* substitutional carbon defect (C_Si) near the SiO₂-on-SiC interface (4H polytype, (11-20) plane), in 4H-SiC, 2.3 Å from interface 1, site coordinated by 4 C: DFT-HSE06 (remark: one site in one model) spin-only total magnetic moment of the supercell, charge state +1 1 μB, shortest bond length of the C atom, to C, charge state +1 1.496 Å, atomic charge of C in the intrinsic atomic orbital basis, charge state +1 0.19 e, Hirshfeld spin moment of the C atom carrying the most spin, charge state +1 0.54 μB
* Zn-Zr co-doped h-BN-like GaN (8.33% Zn, 8.33% Zr of cation sites), constrained to be planar, epitaxial constraint: wurtzite-phase (0001), biaxial strain +2%, single quasirandom configuration, Ga₄₀Zn₄Zr₄N₄₈: r²SCAN+rVV10 cell volume normalised by the number of cation sites 22.71 Å³, ratio of lattice constants c/a 1.475, half the trace of the in-plane stress tensor (tensile positive) -7.2 GPa
* the reaction CH2CCHCCH2* → CH2CCHCCH* + H* on Al/Cu-terminated η2-CuAl(001) (axes b < c < a): harmonic transition-state theory on RPBE//rev-vdW-DF2 base-10 logarithm of the forward reaction rate constant in s⁻¹ at 200 °C -1.4, base-10 logarithm of the forward reaction rate constant in s⁻¹ at 300 °C 1.2, base-10 logarithm of the forward reaction rate constant in s⁻¹ at 400 °C 3.0, log10 of the reverse rate coefficient in s⁻¹ per surface site at 300 °C, for unit coverages of the reacting species 5.6
* otherwise bare Si(001)-2×1 with a single-atomic-layer Ge termination, reaction Si2H5* → SiH(SiH3)* + H* (decomposition of an adsorbed fragment; the group's H moves to a surface Ge atom that is two bonds from its site, and its Si atom bonds to a surface Ge atom that is two bonds from its site) at the two atoms of one dimer (Ge-Si2H5 and Ge-H), 2.36 nm² slab cell: RPBE//r²SCAN+rVV10 (remark: not checked against measurements; the reference surface relaxed to a lower form) reaction energy for forming the product at the most favorable site found -0.10 eV
* Si(100)-(2×1), with one NH2 and one H on each dimer, and every NH2 on the same side of the row, band of the C-C stretch of CH3 bonded to C (mixed with the rock of CH3 bonded to C; the higher in wavenumber of 2 such; one mode per cell) at the reacting site after the step N-H* + Hf(NEtMe)4 → N-Hf(NEtMe)3* + HNEtMe, 1.2 nm² cell: rev-vdW-DF2 (remark: the product may have lower forms) bond length averaged over the stretching bonds 1.534 Å
* a-In–Ga–Zn–O with cation ratio In:Ga:Zn = 5:1:6, O atom (bonded to 1 In and 3 Zn; 3.38 Å from the defect) at an O vacancy (charge +2; the missing O was bonded to 1 In and 2 Zn; nearest metals In at 2.2 Å, Zn at 2.7 Å, Zn at 2.8 Å, Zn at 2.8 Å and Zn at 3.0 Å): DFT-r2SCAN (remark: such values missed their lab check; a learned potential made the glass; includes a lasting rearrangement of the glass) ¹⁷O quadrupolar coupling constant C_Q 2.02 MHz, EFG asymmetry parameter η 0.74
* hydroxylated (-111) surface of monoclinic ZrO₂ with 4.5 bridging OH groups per nm², C atom (bonded to H, 2 C and Hf; C-C 1.46 Å, C-Hf 2.42 Å) of intact adsorbed HfCp2Cl2, surface coverage 0.75 nm⁻²: r²SCAN+rVV10 (remark: partly dissociated, with a bond stretched by over 18%; at best metastable, as a reacted form is lower; a bond of the surface opens) C-H bond distance 1.09 Å, vertical position with respect to the top non-H surface atom prior to adsorption 1.5 Å
* 4H-SiC (P63mc), Si on C's site next to Si on C's site, 4H polytype, charge +2, Cs symmetry, local vibrational mode: the highest of 3, in a phonon gap: HSE06 at r²SCAN's lattice (remark: its lab check passed, but had no case like this) vibrational frequency in the harmonic approximation 667 cm-1